Calculated properties

| Crystal | Space group | Case | Functional | Remark | Result |
|---|---|---|---|---|---|
| Ag7In3 | P3m1 | Sn-for-In substitution (SnIn) (site 3 of 3), 11.1% Sn | DFT (LDA) | doubtful | average DOS within approximately ±0.4 eV of the Fermi level 0.337 states/eV per atom |
| NbSiC2 | P3m1 | Sc-for-Nb substitution (ScNb) (site 2 of 2), 1 in 8 | r2SCAN+D3(BJ)-ATM | - | average DOS within approximately ±0.4 eV of the Fermi level 0.296 states/eV per atom |
| pyrite-type CuS2 | - | - | DFT-r2SCAN | - | average DOS within approximately ±0.4 eV of the Fermi level 0.493 states/eV per atom |
| In3NPAs | P3m1 | neutral N monovacancy (VN), 24-atom cell | DFT-r2SCAN | - | average DOS within approximately ±0.4 eV of the Fermi level 0.167 states/eV per atom |
| WMoN2 | P63/mmc | C substituting for N, 1 in 16 | DFT-PBEsol | - | average DOS within approximately ±0.4 eV of the Fermi level 0.389 states/eV per atom |
| Cu3Au-type TaIr3 | - | neutral C in an interstitial position (C_i), 32-atom cell | DFT (LDA) | - | average DOS within approximately ±0.4 eV of the Fermi level 0.400 states/eV per atom |
| RuIrO4 | Cmmm | P-for-O substitution (PO) (next to 2 Ir and 1 Ru), under -1.5% of biaxial strain in the (100) plane ({110} on the underlying tetragonal axes), 1 in 16 | DFT-r2SCAN | - | average DOS within approximately ±0.4 eV of the Fermi level 0.469 states/eV per atom |
| NiSi2 | Fm-3m | In-for-Si substitution (InSi), 1 in 16 | DFT-r2SCAN | - | average DOS within approximately ±0.4 eV of the Fermi level 0.246 states/eV per atom |
| ThAu2Al2 | Cmme | Ag-for-Au substitution (AgAu) (5-fold site), 1 in 12 | DFT-PBEsol | - | average DOS within approximately ±0.4 eV of the Fermi level 0.421 states/eV per atom |
| SnSiGe2 | Pm | As-for-Ge substitution (AsGe) (site 2 of 6), 16.7% As | LAK | - | average DOS within approximately ±0.4 eV of the Fermi level 0.180 states/eV per atom |
| Ru3Ga | P6_3/mmc | - | DFT-PBE | - | average DOS within approximately ±0.4 eV of the Fermi level 1.315 states/eV per atom; spin polarisation of the electronic states near the Fermi level 3.06 %; maximum spin magnetic moment on a single atom 0.241 μB |
| Al2Cu | P-3m1 | Sn substituting for Al, under +2% of biaxial strain in the (0001) plane ({111} on the underlying cubic axes), 1 in 18 | DFT-r2SCAN | - | average DOS within approximately ±0.4 eV of the Fermi level 0.262 states/eV per atom |
| Fe3Pt4Ni5 | Pmmm | - | WC | - | average DOS within approximately ±0.4 eV of the Fermi level 0.960 states/eV per atom; spin polarisation of the electronic states near the Fermi level -54.01 %; maximum spin magnetic moment on a single atom 2.989 μB |
| TiTaSi4 | C2/m | - | LAK | - | average DOS within approximately ±0.4 eV of the Fermi level 0.370 states/eV per atom |
| LiTi3S6 | P-3m1 | P-for-S substitution (PS) (site 2 of 3), 1 in 18 | PBE+D3(BJ) | - | average DOS within approximately ±0.4 eV of the Fermi level 0.386 states/eV per atom |
| NbW3S7Se | Pm | neutral S monovacancy (VS) (site 1 of 7), 24-atom cell | optB88-vdW | - | average DOS within approximately ±0.4 eV of the Fermi level 0.253 states/eV per atom |